DFT results

Calculations on Ag2BeSnTe4 (space group I-4, #82) (temperature: 300) with Boltzmann equation in r²SCAN+rVV10 yield an isotropic average of the lattice thermal conductivity tensor at 300 K (Boltzmann transport, r2SCAN meta-GGA) of 1.65 W m⁻¹ K⁻¹, a vdW-corrected r2SCAN phonon thermal conductivity κph in the direction of poorest heat conduction at 300 K of 1.53 W m⁻¹ K⁻¹, a ratio of the largest to the smallest principal lattice thermal conductivity at 300 K in r2SCAN with van der Waals interactions of 1.12, a mean fractional phonon linewidth ⟨Γ/ω⟩ at T = 300 K from vdW-corrected r²SCAN of 3.0 % and a coherence fraction κC/(κP + κC) at 300 K from r2SCAN BTE calculations of 4.63 %.
Calculations on stannite Cu2CdSiTe4 (space group I-42m) (temperature: 300, grain: 50) with Boltzmann equation in r²SCAN yield an isotropic average of the lattice thermal conductivity tensor at 300 K (Boltzmann transport, r2SCAN meta-GGA) of 4.87 W m⁻¹ K⁻¹, a worst-direction phonon thermal conductivity kph at 300 K (Boltzmann transport, r2SCAN) of 4.11 W m⁻¹ K⁻¹, a ratio of κL in the most conductive direction to that in the least conductive at 300 K (Boltzmann transport, r²SCAN) of 1.28, an average phonon broadening relative to mode frequency at 300 K from the BTE with the r2SCAN functional of 1.52 %, a coherence fraction κC/(κP + κC) at 300 K from r2SCAN BTE calculations of 1.97 % and an average lattice thermal conductivity at 300 K for a grain size of 50 nm (BTE, r2SCAN) of 1.88 W m⁻¹ K⁻¹.
Calculations on chalcopyrite copper aluminum diselenide (space group I-42d, #122) (temperature: 300) with Boltzmann equation in r²SCAN+rVV10 yield an isotropic average of the lattice thermal conductivity tensor at 300 K (Boltzmann transport, r2SCAN meta-GGA) of 6.24 W m⁻¹ K⁻¹, a worst-direction phonon thermal conductivity kph at 300 K (Boltzmann transport, r2SCAN) of 6.14 W m⁻¹ K⁻¹, a ratio of κL in the most conductive direction to that in the least conductive at 300 K (Boltzmann transport, r²SCAN) of 1.05 and a mean fractional phonon linewidth ⟨Γ/ω⟩ at T = 300 K from vdW-corrected r²SCAN of 1.6 %.
With Boltzmann equation in r²SCAN+rVV10, we obtain for Mg2CdTe3 (space group Cc, #9) (temperature: 300, grain: 20) an isotropic average of the lattice thermal conductivity tensor at 300 K (Boltzmann transport, r2SCAN meta-GGA) of 4.53 W m⁻¹ K⁻¹, a worst-direction phonon thermal conductivity kph at 300 K (Boltzmann transport, r2SCAN) of 4.29 W m⁻¹ K⁻¹, a ratio of κL in the most conductive direction to that in the least conductive at 300 K (Boltzmann transport, r²SCAN) of 1.11, an average phonon broadening relative to mode frequency at 300 K from the BTE with the r2SCAN functional of 1.20 % and an average lattice thermal conductivity at 300 K for a grain size of 20 nm (r2SCAN+rVV10) of 1.11 W m⁻¹ K⁻¹.
With Boltzmann equation in r²SCAN, we obtain for GeSiO4 (space group P3121, #152) (temperature: 300, grain: 20) an isotropic average of the lattice thermal conductivity tensor at 300 K (Boltzmann transport, r2SCAN meta-GGA) of 6.41 W m⁻¹ K⁻¹, a worst-direction phonon thermal conductivity kph at 300 K (Boltzmann transport, r2SCAN) of 4.78 W m⁻¹ K⁻¹, a ratio of κL in the most conductive direction to that in the least conductive at 300 K (Boltzmann transport, r²SCAN) of 2.02, an average phonon broadening relative to mode frequency at 300 K from the BTE with the r2SCAN functional of 1.60 %, a coherence fraction κC/(κP + κC) at 300 K from r2SCAN BTE calculations of 6.00 % and an average lattice thermal conductivity at 300 K for a grain size of 20 nm (r2SCAN) of 2.61 W m⁻¹ K⁻¹.
With Boltzmann equation in r²SCAN, we obtain for SrZn2O3 (space group Cmc21) (temperature: 300) an isotropic average of the lattice thermal conductivity tensor at 300 K (Boltzmann transport, r2SCAN meta-GGA) of 4.41 W m⁻¹ K⁻¹, a lattice thermal conductivity along the least conductive direction at 300 K (r2SCAN) of 3.48 W m⁻¹ K⁻¹, a ratio of κL in the most conductive direction to that in the least conductive at 300 K (Boltzmann transport, r²SCAN) of 1.50, an average phonon broadening relative to mode frequency at 300 K from the BTE with the r2SCAN functional of 2.37 % and a coherence fraction κC/(κP + κC) at 300 K from r2SCAN BTE calculations of 5.77 %.
Calculations on AuSbSe (space group Pca21, #29) (temperature: 300) with Boltzmann equation in r²SCAN+rVV10 yield an isotropic average of the lattice thermal conductivity tensor at 300 K (Boltzmann transport, r2SCAN meta-GGA) of 3.27 W m⁻¹ K⁻¹, a worst-direction phonon thermal conductivity kph at 300 K (Boltzmann transport, r2SCAN) of 0.56 W m⁻¹ K⁻¹, a ratio of κL in the most conductive direction to that in the least conductive at 300 K (Boltzmann transport, r²SCAN) of 9.23, an average phonon broadening relative to mode frequency at 300 K from the BTE with the r2SCAN functional of 1.20 % and a coherence fraction κC/(κP + κC) at 300 K from r2SCAN BTE calculations of 2.00 %.
With Boltzmann equation in r²SCAN+rVV10, we obtain for Bi2ScS4Br (space group P21/m, #11) (temperature: 300) an isotropic average of the lattice thermal conductivity tensor at 300 K (Boltzmann transport, r2SCAN meta-GGA) of 1.27 W m⁻¹ K⁻¹, a mean fractional phonon linewidth ⟨Γ/ω⟩ at T = 300 K from vdW-corrected r²SCAN of 2.6 % and an off-diagonal share of the phonon thermal conductivity at 300 K (r2SCAN including dispersion interactions) of 15.9 %.
Calculations on ScAlCO (space group R-3m, #166) (temperature: 300) with Boltzmann equation in r²SCAN yield an isotropic average of the lattice thermal conductivity tensor at 300 K (Boltzmann transport, r2SCAN meta-GGA) of 17.14 W m⁻¹ K⁻¹, a worst-direction phonon thermal conductivity kph at 300 K (Boltzmann transport, r2SCAN) of 16.80 W m⁻¹ K⁻¹, a ratio of κL in the most conductive direction to that in the least conductive at 300 K (Boltzmann transport, r²SCAN) of 1.03, an average phonon broadening relative to mode frequency at 300 K from the BTE with the r2SCAN functional of 1.76 % and a coherence fraction κC/(κP + κC) at 300 K from r2SCAN BTE calculations of 1.80 %.
With Boltzmann equation in r²SCAN+rVV10, we obtain for AgCdGaTe3 (space group I-42d) (temperature: 300) an isotropic average of the lattice thermal conductivity tensor at 300 K (Boltzmann transport, r2SCAN meta-GGA) of 1.55 W m⁻¹ K⁻¹, a vdW-corrected r2SCAN phonon thermal conductivity κph in the direction of poorest heat conduction at 300 K of 1.39 W m⁻¹ K⁻¹, a ratio of the largest to the smallest principal lattice thermal conductivity at 300 K in r2SCAN with van der Waals interactions of 1.18, a mean fractional phonon linewidth ⟨Γ/ω⟩ at T = 300 K from vdW-corrected r²SCAN of 3.3 % and a coherence fraction κC/(κP + κC) at 300 K from r2SCAN BTE calculations of 9.23 %.
Calculations on ZnAlSbTe (space group Pmn21, #31) (temperature: 300) with Boltzmann equation in r²SCAN+rVV10 yield an isotropic average of the lattice thermal conductivity tensor at 300 K (Boltzmann transport, r2SCAN meta-GGA) of 15.40 W m⁻¹ K⁻¹, a worst-direction phonon thermal conductivity kph at 300 K (Boltzmann transport, r2SCAN) of 14.79 W m⁻¹ K⁻¹, a ratio of κL in the most conductive direction to that in the least conductive at 300 K (Boltzmann transport, r²SCAN) of 1.10, an average phonon broadening relative to mode frequency at 300 K from the BTE with the r2SCAN functional of 0.71 % and a coherence fraction κC/(κP + κC) at 300 K from r2SCAN BTE calculations of 0.29 %.
Calculations on HgGa4As4Se (space group Imm2, #44) (temperature: 300) with Boltzmann equation in r²SCAN+rVV10 yield an isotropic average of the lattice thermal conductivity tensor at 300 K (Boltzmann transport, r2SCAN meta-GGA) of 4.61 W m⁻¹ K⁻¹, a worst-direction phonon thermal conductivity kph at 300 K (Boltzmann transport, r2SCAN) of 2.60 W m⁻¹ K⁻¹, a ratio of κL in the most conductive direction to that in the least conductive at 300 K (Boltzmann transport, r²SCAN) of 2.57, an average phonon broadening relative to mode frequency at 300 K from the BTE with the r2SCAN functional of 1.21 % and a coherence fraction κC/(κP + κC) at 300 K from r2SCAN BTE calculations of 2.75 %.
Calculations on Mg5Te4S (space group I-4, #82) (temperature: 300) with Boltzmann equation in r²SCAN+rVV10 yield an isotropic average of the lattice thermal conductivity tensor at 300 K (Boltzmann transport, r2SCAN meta-GGA) of 7.76 W m⁻¹ K⁻¹, a worst-direction phonon thermal conductivity kph at 300 K (Boltzmann transport, r2SCAN) of 7.03 W m⁻¹ K⁻¹, a ratio of κL in the most conductive direction to that in the least conductive at 300 K (Boltzmann transport, r²SCAN) of 1.16, an average phonon broadening relative to mode frequency at 300 K from the BTE with the r2SCAN functional of 0.90 % and a coherence fraction κC/(κP + κC) at 300 K from r2SCAN BTE calculations of 1.00 %.
Calculations on ZnBe2Te3 (space group Imm2, #44) (temperature: 300) with Boltzmann equation in r²SCAN yield an isotropic average of the lattice thermal conductivity tensor at 300 K (Boltzmann transport, r2SCAN meta-GGA) of 20.31 W m⁻¹ K⁻¹, a worst-direction phonon thermal conductivity kph at 300 K (Boltzmann transport, r2SCAN) of 18.08 W m⁻¹ K⁻¹, a ratio of κL in the most conductive direction to that in the least conductive at 300 K (Boltzmann transport, r²SCAN) of 1.32 and a mean fractional phonon linewidth ⟨Γ/ω⟩ at T = 300 K from r²SCAN of 0.6 %.
Calculations on CdAl4Sb4S (space group I-4, #82) (temperature: 300) with Boltzmann equation in r²SCAN yield an isotropic average of the lattice thermal conductivity tensor at 300 K (Boltzmann transport, r2SCAN meta-GGA) of 6.79 W m⁻¹ K⁻¹, a lattice thermal conductivity along the least conductive direction at 300 K (r2SCAN) of 6.14 W m⁻¹ K⁻¹, a r2SCAN anisotropy ratio (max/min) of the lattice thermal conductivity κL at 300 K of 1.16, a mean fractional phonon linewidth ⟨Γ/ω⟩ at T = 300 K from r²SCAN of 1.0 % and a coherence fraction κC/(κP + κC) at 300 K from r2SCAN BTE calculations of 0.92 %.
With Boltzmann equation in r²SCAN, we obtain for NaAcS2 (space group R-3m) (temperature: 300, grain: 20) an isotropic average of the lattice thermal conductivity tensor at 300 K (Boltzmann transport, r2SCAN meta-GGA) of 2.02 W m⁻¹ K⁻¹, a worst-direction phonon thermal conductivity kph at 300 K (Boltzmann transport, r2SCAN) of 1.13 W m⁻¹ K⁻¹, a ratio of κL in the most conductive direction to that in the least conductive at 300 K (Boltzmann transport, r²SCAN) of 2.19, an average phonon broadening relative to mode frequency at 300 K from the BTE with the r2SCAN functional of 4.55 %, a coherence fraction κC/(κP + κC) at 300 K from r2SCAN BTE calculations of 4.08 % and an average lattice thermal conductivity at 300 K for a grain size of 20 nm (r2SCAN) of 1.05 W m⁻¹ K⁻¹.
Calculations on ScInS3 (space group R3m, #160) (temperature: 300) with Boltzmann equation in r²SCAN+rVV10 yield an isotropic average of the lattice thermal conductivity tensor at 300 K (Boltzmann transport, r2SCAN meta-GGA) of 9.96 W m⁻¹ K⁻¹, a vdW-corrected r2SCAN phonon thermal conductivity κph in the direction of poorest heat conduction at 300 K of 2.15 W m⁻¹ K⁻¹, a ratio of κL in the most conductive direction to that in the least conductive at 300 K (Boltzmann transport, r²SCAN) of 6.46, a mean fractional phonon linewidth ⟨Γ/ω⟩ at T = 300 K from vdW-corrected r²SCAN of 1.2 % and a coherence fraction κC/(κP + κC) at 300 K from r2SCAN BTE calculations of 0.70 %.
Calculations on SrCuScTe3 (space group Pnma) (temperature: 300) with Boltzmann equation in r²SCAN yield an isotropic average of the lattice thermal conductivity tensor at 300 K (Boltzmann transport, r2SCAN meta-GGA) of 1.35 W m⁻¹ K⁻¹, a lattice thermal conductivity along the least conductive direction at 300 K (r2SCAN) of 0.85 W m⁻¹ K⁻¹, a ratio of κL in the most conductive direction to that in the least conductive at 300 K (Boltzmann transport, r²SCAN) of 2.59, an average phonon broadening relative to mode frequency at 300 K from the BTE with the r2SCAN functional of 3.28 % and a coherence fraction κC/(κP + κC) at 300 K from r2SCAN BTE calculations of 13.81 %.
Calculations on MgCdSe2 (space group Pna21, #33) (temperature: 300) with Boltzmann equation in r²SCAN+rVV10 yield an isotropic average of the lattice thermal conductivity tensor at 300 K (Boltzmann transport, r2SCAN meta-GGA) of 4.28 W m⁻¹ K⁻¹, a worst-direction phonon thermal conductivity kph at 300 K (Boltzmann transport, r2SCAN) of 3.96 W m⁻¹ K⁻¹, a ratio of κL in the most conductive direction to that in the least conductive at 300 K (Boltzmann transport, r²SCAN) of 1.21 and a mean fractional phonon linewidth ⟨Γ/ω⟩ at T = 300 K from vdW-corrected r²SCAN of 1.2 %.
Calculations on TiGeO4 (space group I41md, #109) (temperature: 300) with Boltzmann equation in r²SCAN yield an isotropic average of the lattice thermal conductivity tensor at 300 K (Boltzmann transport, r2SCAN meta-GGA) of 7.55 W m⁻¹ K⁻¹, a lattice thermal conductivity along the least conductive direction at 300 K (r2SCAN) of 7.00 W m⁻¹ K⁻¹, a ratio of κL in the most conductive direction to that in the least conductive at 300 K (Boltzmann transport, r²SCAN) of 1.11, an average phonon broadening relative to mode frequency at 300 K from the BTE with the r2SCAN functional of 3.98 % and a coherence fraction κC/(κP + κC) at 300 K from r2SCAN BTE calculations of 13.27 %.
Calculations on CdZn4Se4S (space group I-4, #82) (temperature: 300) with Boltzmann equation in r²SCAN yield an isotropic average of the lattice thermal conductivity tensor at 300 K (Boltzmann transport, r2SCAN meta-GGA) of 7.64 W m⁻¹ K⁻¹, a lattice thermal conductivity along the least conductive direction at 300 K (r2SCAN) of 7.30 W m⁻¹ K⁻¹, a r2SCAN anisotropy ratio (max/min) of the lattice thermal conductivity κL at 300 K of 1.07, a mean fractional phonon linewidth ⟨Γ/ω⟩ at T = 300 K from r²SCAN of 1.4 % and a coherence fraction κC/(κP + κC) at 300 K from r2SCAN BTE calculations of 1.68 %.
With Boltzmann equation in r²SCAN, we obtain for CuInSeS (space group I212121, #24) (temperature: 300) an isotropic average of the lattice thermal conductivity tensor at 300 K (Boltzmann transport, r2SCAN meta-GGA) of 6.33 W m⁻¹ K⁻¹, a worst-direction phonon thermal conductivity kph at 300 K (Boltzmann transport, r2SCAN) of 6.16 W m⁻¹ K⁻¹, a ratio of κL in the most conductive direction to that in the least conductive at 300 K (Boltzmann transport, r²SCAN) of 1.05, an average phonon broadening relative to mode frequency at 300 K from the BTE with the r2SCAN functional of 2.87 % and a coherence fraction κC/(κP + κC) at 300 K from r2SCAN BTE calculations of 1.68 %.
With Boltzmann equation in r²SCAN, we obtain for silicon (temperature: 300) an isotropic average of the lattice thermal conductivity tensor at 300 K (Boltzmann transport, r2SCAN meta-GGA) of 162.91 W m⁻¹ K⁻¹, a worst-direction phonon thermal conductivity kph at 300 K (Boltzmann transport, r2SCAN) of 162.91 W m⁻¹ K⁻¹, a ratio of κL in the most conductive direction to that in the least conductive at 300 K (Boltzmann transport, r²SCAN) of 1.00, an average phonon broadening relative to mode frequency at 300 K from the BTE with the r2SCAN functional of 0.28 % and a coherence fraction κC/(κP + κC) at 300 K from r2SCAN BTE calculations of 0.52 %. Measurements on it find a thermal conductivity of 1.45 W/(cm K), or 145 W/(m K) (n-type).
With Boltzmann equation in r²SCAN+rVV10, we obtain for Be4Te3Se (space group P-43m, #215) (temperature: 300) an isotropic average of the lattice thermal conductivity tensor at 300 K (Boltzmann transport, r2SCAN meta-GGA) of 43.63 W m⁻¹ K⁻¹, a worst-direction phonon thermal conductivity kph at 300 K (Boltzmann transport, r2SCAN) of 43.63 W m⁻¹ K⁻¹, a ratio of κL in the most conductive direction to that in the least conductive at 300 K (Boltzmann transport, r²SCAN) of 1.00, an average phonon broadening relative to mode frequency at 300 K from the BTE with the r2SCAN functional of 0.30 % and a coherence fraction κC/(κP + κC) at 300 K from r2SCAN BTE calculations of 0.00 %.